Calculated properties

[HSE06 on r²SCAN geometries] In-Zn-O in the amorphous phase (In:Zn at. ratio 2:1), O atom (bonded to 4 In; 3.02 Å from the defect) at an O vacancy holding one H (charge +1; as H on metal; the missing O was bonded to 4 In and 1 Zn; nearest metals Zn at 2.1 Å, In at 2.3 Å, In at 2.3 Å, In at 2.5 Å and In at 2.7 Å) (remark: such values missed their lab check; a learned potential made the glass): quadrupole coupling C_Q of ¹⁷O = 3.19 MHz
[HSE06 on r²SCAN geometries] amorphous Ga-Zn oxide (Ga:Zn = 1:1), O atom (bonded to 1 Ga and 2 Zn at 1.79 to 1.99 Å), defect-free, quenched sample 4 (remark: such values missed their lab check; a learned potential made the glass; the sign means little, as η is near 1): quadrupole coupling C_Q of ¹⁷O = 5.26 MHz
[LAK on r²SCAN geometries] a-InGaZnO4 at a low density of 4.75 g/cm³, O atom (bonded to 2 Ga and 1 Zn; 3.63 Å from the defect) at an O vacancy holding two H (charge 0; as two H on metals; the missing O was bonded to 2 In, 1 Ga and 1 Zn; nearest metals In at 2.0 Å, Ga at 2.3 Å, Zn at 2.6 Å, In at 2.6 Å and Zn at 3.5 Å) (remark: such values missed their lab check; a learned potential made the glass; includes a lasting rearrangement of the glass): quadrupole coupling C_Q of ¹⁷O = 4.91 MHz
[DFT-r2SCAN] Ga2O3 in the amorphous state, O atom (bonded to 3 Ga; 3.00 Å from the defect) at an O vacancy (charge +2; the missing O was bonded to 3 Ga; nearest metals Ga at 2.3 Å, Ga at 2.3 Å, Ga at 2.5 Å, Ga at 3.1 Å and Ga at 3.1 Å) (remark: such values missed their lab check; a learned potential made the glass): quadrupole coupling C_Q of ¹⁷O = 4.98 MHz, field-gradient asymmetry η = 0.33